{"formula": "NbYAsO(100)", "sg": "P4/nmm", "case": "film 3.9 angstroms in thickness", "xc": "HISS", "remark": "doubtful: it includes the strain energy of another functional's geometry", "surface energy [J/m²]": 1.4}